rev-vdW-DF2//r2SCAN+rVV10 gives a neutral Te atom on P's site in H-covered GaP(001)-2×2 (one H on each dimer, 1.18 nm² cell) (remark: r2SCAN+rVV10 missed its lab check; includes a rearrangement of the surface) a segregation energy from the ninth atomic layer to the top atomic layer (a covered site) (negative if favourable) of -0.74 eV.